Calculated properties

Y5Si3 on Si(001), with segregated Al / r2SCAN with HSE06 band edges (remark: this method failed its lab check) / electron Schottky barrier 0.18 eV / hole Schottky barrier 0.94 eV
a-BO0.6N0.6/4H-SiC interface / r2SCAN with hybrid band edges (remark: a learned potential made the glass; this method failed a lab check: barrier for electrons) / CBO (BO0.6N0.6 relative to 4H-SiC) 3.104 eV
1L-phosphorene supported on IrO2(110) / r2SCAN+rVV10 with HSE06 band edges (remark: the sheet didn't stay whole; this method failed a lab check: a barrier's change between two contacts, against spectra) / electron Schottky barrier 0.306 eV / hole Schottky barrier 1.211 eV
Pt(001) on CaF2(111) (fluorite structure) / r2SCAN+rVV10 with HSE06 band edges / electron Schottky barrier 4.79 eV
Fm-3m Ca(111) on P-62m CaAgP(0001) / r2SCAN+rVV10 with HSE06 band edges (remark: this method failed a lab check: a barrier's change between two metals on one substrate) / electron Schottky barrier -0.20 eV / hole Schottky barrier 0.34 eV
ZrGa2 on O-terminated diamond(111) / r2SCAN with HSE06 band edges (remark: this method failed its lab check) / electron Schottky barrier 4.39 eV / hole Schottky barrier 0.91 eV
Ti5Ge3 on InP(001) / r2SCAN with HSE06 band edges (remark: this method failed a lab check: a barrier's change between two contacts on one III–V crystal; this method failed a lab check: a barrier's change between two nitrides or other such compounds on Si or Ge) / electron Schottky barrier 0.31 eV / hole Schottky barrier 1.02 eV
Ru(0001)/CuGaS2(103) Schottky contact / r2SCAN+rVV10 with HSE06 band edges (remark: this method failed a lab check: a barrier's change between two metals on one substrate) / electron Schottky barrier 0.96 eV / hole Schottky barrier 1.22 eV
TiSe(10-10)/monoclinic HfO2(11-1) Schottky contact / r2SCAN+rVV10 with HSE06 band edges (remark: this method failed a lab check: a barrier's change between two metals on one substrate) / electron Schottky barrier 0.90 eV / hole Schottky barrier 4.77 eV
NiSi(111)/Ba2PbO4(001) Schottky contact / r2SCAN+rVV10 with HSE06 band edges (remark: this method failed a lab check: a barrier's change between two metals on one substrate) / electron Schottky barrier -0.16 eV / hole Schottky barrier 2.57 eV
Ti2AlN(0001)/ZnSiO3(100) Schottky contact / r2SCAN+rVV10 with HSE06 band edges (remark: this method failed a lab check: a barrier's change between two metals on one substrate) / electron Schottky barrier 0.52 eV / hole Schottky barrier 5.03 eV
ScGa/GaSb(110) interface / r2SCAN with HSE06 band edges (remark: this method failed its lab check) / electron Schottky barrier 0.28 eV / hole Schottky barrier 0.26 eV
Pm-3m HfRu(110) on R3c BiFeO3(11-20) / r2SCAN+rVV10 with HSE06 band edges (remark: this method failed a lab check: a barrier's change between two metals on one substrate) / electron Schottky barrier 1.18 eV / hole Schottky barrier 2.20 eV
Hf5Si3(10-10)/RbSmO2(10-14) Schottky contact / r2SCAN+rVV10 with HSE06 band edges (remark: this method failed a lab check: a barrier's change between two metals on one substrate; 4f levels left out) / electron Schottky barrier 0.83 eV / hole Schottky barrier 4.05 eV
P63/mmc Er(10-11) on P21/c Ba2Bi2O5(011) / r2SCAN+rVV10 with HSE06 band edges (remark: this method failed a lab check: a barrier's change between two metals on one substrate; 4f levels left out) / electron Schottky barrier 0.43 eV / hole Schottky barrier 2.30 eV
Cu15Si4(100)/Ba2SnO4(001) Schottky contact / r2SCAN+rVV10 with HSE06 band edges (remark: this method failed a lab check: a barrier's change between two metals on one substrate) / electron Schottky barrier 0.78 eV / hole Schottky barrier 3.64 eV
ZrSi2/H-terminated diamond(001) interface / r2SCAN with HSE06 band edges (remark: this method failed its lab check) / electron Schottky barrier 3.42 eV / hole Schottky barrier 1.88 eV
Sn4As3 on 4H-SiC(0001) / r2SCAN with HSE06 band edges (remark: this method failed its lab check) / electron Schottky barrier 1.35 eV / hole Schottky barrier 1.78 eV
Pt2Si/Si(111) interface / r2SCAN with HSE06 band edges / electron Schottky barrier 0.69 eV / hole Schottky barrier 0.43 eV; vs experimental value: Pt2Si on Si: Schottky barrier for electrons = 0.78 eV (n-type Si)
P4/nmm HfSiS(001) on P-3m1 Rb2PtC2(10-10) / r2SCAN+rVV10 with HSE06 band edges (remark: this method failed a lab check: a barrier's change between two metals on one substrate) / electron Schottky barrier 1.37 eV / hole Schottky barrier 0.11 eV
HfGe/InAlAs2(001) interface / r2SCAN with HSE06 band edges (remark: this method failed its lab check) / electron Schottky barrier 0.51 eV / hole Schottky barrier 0.85 eV
Er5Si3/Ge(001) interface / r2SCAN with HSE06 band edges (remark: 4f levels left out) / electron Schottky barrier 0.26 eV / hole Schottky barrier 0.39 eV
ErBi/O-terminated diamond(110) interface / r2SCAN with HSE06 band edges (remark: this method failed its lab check; 4f levels left out) / electron Schottky barrier 3.12 eV / hole Schottky barrier 2.17 eV
P4/nmm ZrSiS(001) on Pnma SrGd2O4(001) / r2SCAN+rVV10 with HSE06 band edges (remark: this method failed a lab check: a barrier's change between two metals on one substrate; 4f levels left out) / electron Schottky barrier 2.57 eV / hole Schottky barrier 2.52 eV